When interstitial Ta in Al7BN8 (Cm) (an ordered alloy, in the growth that favours it most, with chemical potentials relative to the elements of -0.86 eV for Ta) is calculated with r2SCAN with HSE06 band edges (remark: a lower state may be missing; the guest may have taken a host atom's site; the host itself is unstable; the chemical potentials are unsure; an unsure finite-size correction; not checked against measurements), the formation energy in the +3 charge state with the Fermi level at the valence band maximum is -3.29 eV and the formation energy for E_F in the middle of the band gap is 4.34 eV. We ran rev-vdW-DF2 on the band of the Si-O stretch of O bonded to Si and three W (mixed with the symmetric W-O stretch of O bonded to Si and three W; one mode per cell) at the reacting site after the step SiMe3(NMe2) → SiMe3* + NMe2* on O/W(110) (2×1), 0.5 ML in threefold hollow sites (1.1 nm² surface cell) (remark: such values missed their lab check in r2SCAN+rVV10; the product may have lower forms) and found that its vibrational frequency in the harmonic approximation is 701 cm-1. When an O atom (bonded to 2 Ga and 1 Zn; 2.74 Å from the defect) at an O vacancy (charge +2; the missing O was bonded to 2 Ga and 1 Zn; nearest metals Ga at 2.7 Å, Ga at 3.2 Å, Ga at 3.3 Å, Zn at 3.4 Å and Ga at 3.5 Å) in Ga-Zn-O in the amorphous phase (Ga:Zn at. ratio 1:1) is calculated with HSE06 on r2SCAN geometries (remark: such values missed their lab check; a learned potential made the glass; includes a lasting rearrangement of the glass), the C_Q(¹⁷O) is 4.95 MHz. When a Cr(Sn) center in tetragonal rutile tin dioxide (uncharged, 2 unpaired e⁻) is calculated with GGA-PBEsol (remark: sensitive to a small gap between the defect's levels), the Cr self-force constant along the softest principal axis is 16.2 eV/Å², the on-site IFC of Cr (intermediate axis) is 18.9 eV/Å² and the Cr self-force constant along the stiffest principal axis is 25.9 eV/Å². We ran r2SCAN ΔSCF on r2SCAN+rVV10 geometries on an N atom (in a molecule with no bond to the surface; bonded to 2 C and Zr; one of 3 alike) of intact adsorbed ZrCp(NMe2)3 on α-cristobalite SiO2(101) slab terminated by 2.4 Me3SiO and 2.4 OH groups per nm² of surface (θ = 0.61 nm⁻²) (remark: its lab check passed, but had no case like this; one of several forms of this termination) and found that its N 1s core-level binding energy (CLBE, from the surface's pre-adsorption vacuum level, aligned to one measured peak) is 402.05 eV. When an O atom (bonded to 3 In at 2.07 to 2.22 Å) in In-Zn-O in the amorphous phase (In:Zn at. ratio 5:1) (quenched structure 4, no defects) is calculated with r²SCAN (remark: such values missed their lab check; a learned potential made the glass), the C_Q(¹⁷O) is 5.54 MHz and the η (EFG) is 0.45. When the gas-phase oxidative addition PtCl2(CO) + PH3 → PtH(PH2)Cl2(CO) is calculated with CCSD(T)//ωB97X-D3(BJ) (remark: the same calculation in ωB97M-V missed its lab check on activation energies; its basis overbinds saddles with such heavy atoms, so the barrier is probably too low), the enthalpy of the singlet transition state relative to the separated reactants at 298 K is -76.0 kJ/mol. We ran HSE on Si occupying one C site near the interface between (11-20)-oriented 4H-SiC and its SiO2 overlayer (4H-SiC side of interface 1, depth 0.5 Å, site with 4 Si neighbors) (remark: one site in one model; shallow levels aren't counted; includes a wider rearrangement of the stack; involves a charge that breaks a bond of the interface's own) and found that its favoured charge state with the Fermi energy at the 4H-SiC VBM is 2 e and its lowest-formation-energy charge state at the 4H-SiC conduction band minimum is -2 e. We ran HSE06 on r2SCAN geometries on an O atom (bonded to 2 Ga and 1 Zn at 1.82 to 1.97 Å) in Ga-Zn-O in the amorphous phase (Ga:Zn at. ratio 2:1) (quenched structure 5, no defects) (remark: such values missed their lab check; a learned potential made the glass) and found that its C_Q(¹⁷O) is 3.94 MHz. When breaking of the Ge–O bond of cluster Ge(GeH3)3–OGeH3 (model of the native oxide on germanium) by H3PO4 in water (1 M etchant, 3 more waters treated explicitly, associative channel) is calculated with r2SCAN-D4/SMD//B3LYP-D4 (remark: this method missed its lab check; no saddle was found, so a constrained structure stands in for it), the Gibbs free energy change ΔG on going from the separated reactants to the second TS (Ge–O scission) at 25 °C is 32.1 kJ/mol. We ran HSE06 on r2SCAN geometries on an O atom (bonded to 3 Ga and 1 Zn at 1.89 to 2.27 Å) in Ga-Zn-O in the amorphous phase (Ga:Zn at. ratio 5:1) (quenched structure 7, no defects) (remark: such values missed their lab check; a learned potential made the glass) and found that its C_Q(¹⁷O) is 4.37 MHz. When tetragonal (P4mm) BaTiO3(001) sandwiched between short-circuited Pt(001) electrodes (17 cation planes thick, ending in TiO2, fcc Pt strained to fit the film, abrupt single-domain model, with Nb in place of all the outermost cations at its top interface, polarized toward the top interface, reached by spontaneous reversal from the opposite polarity, at the interface that the polarization points toward) is calculated with r2SCAN+rVV10 (remark: not checked against measurements), the vertical distance between the outermost film cations and the electrode's surface plane is 2.49 Å, the electrode rumpling (first atomic layer) is 0.16 Å, the QTAIM charge per unit area on the closer half of the electrode is -2.64 e/nm², the mean O Bader charge (outermost O sites of the film) is -1.23 e and the largest outward offset of the film's O from its terminal cation layer is -0.37 Å. When a Hg(Si) center in beta-silicon nitride (#176) (charge -3, spin 1/2, about Cs symmetry, nucleus: N with 2 Si at 1.65 Å and 1 Hg at 2.21 Å, 2.21 Å from the atom with the most spin) is calculated with HSE (remark: this charge is never the stable one), the isotropic hyperfine parameter A_iso of ¹⁴N is 20.2 MHz, the ¹⁴N anisotropic hyperfine constant b (A∥ = a + 2b) is 7.78 MHz, the quadrupolar coupling constant C_Q for nitrogen-14 is -1.42 MHz, the quadrupole asymmetry parameter is 0.03, the net unpaired spin inside the atomic Voronoi polyhedron is 0.143 electrons and the net s-electron spin within the atom's projector augmented-wave sphere is 0.009 electrons. We ran PBEsol on HSE06 geometries on an O vacancy with 2 N in place of 2 O beside it (charge +6; 1.3 Å into the amorphous InGaZn4O7 from the interface; nearest its centre are N at 1.5 Å, N at 1.9 Å and O at 1.9 Å) in a stack of amorphous HfO2 film on amorphous InGaZn4O7 (remark: atoms' shifts narrowly missed their lab check; one small model of the interface; includes a wider rearrangement of the stack; an unsure alignment; atoms move off their sites; the defect has rebonded away from its first site) and found that its defect-induced initial-state ΔE_B(Zn 2p) for one atom at a distance of 3.8 Å from the defect center is 0.96 eV, its change in O 1s binding energy on introducing the defect (initial-state model, single atom, lower in value of 2 kinds of site 3.8 Å from the defect centre) is 0.68 eV, its defect-induced O 1s XPS binding energy shift in the initial-state approximation for the one atom of the higher-valued of 2 types located 3.8 Å from the center of the defect is 0.94 eV, its defect-induced initial-state ΔE_B(O 1s) for one atom at a distance of 3.9 Å from the defect center is 0.38 eV, its defect-induced initial-state ΔE_B(O 1s) for one atom at a distance of 4.1 Å from the defect center is -0.13 eV and its defect-induced initial-state ΔE_B(Hf 4f) for one atom at a distance of 4.1 Å from the defect center is 0.80 eV. When a Si dangling bond (backed by three Si, a centre of the Pb family) near the interface of SiO2 on (001) silicon (model 3) (0.9 Å into the Si from interface 1, total charge 0, reaction: Si-H + HCl → Si-Cl + H2) is calculated with r2SCAN+rVV10 + transition-state theory with a kT/h prefactor (remark: one path at one site in one model; not checked against measurements), the decadic logarithm of the forward rate constant in 1/s, corrected for zero-point energy, at 125 °C is 2.8, the decadic logarithm of the forward rate constant in 1/s, corrected for zero-point energy, at 400 °C is 7.1, the common logarithm of the zero-point-corrected back-reaction rate in s⁻¹ at 125 °C is -8.0 and the common logarithm of the zero-point-corrected back-reaction rate in s⁻¹ at 400 °C is 0.8. We ran ωB97M-V/SMD//B3LYP-D4 with no outer waters on the [AsO3(H3SiO4)]²⁻ dianion in the aqueous phase (tetrahedral, singlet, ligand bound by 1 O, protonated at O ×3; ligand, in any protonation state: silicate) and found that its As IAO atomic charge is 2.05 e, its intrinsic atomic orbital (IAO) charge of the H3SiO4 ligand is -0.69 e, its avg. O(oxo) IAO charge is -1.12 e and its partial charge on the most positive H atom from intrinsic atomic orbital analysis is 0.426 e.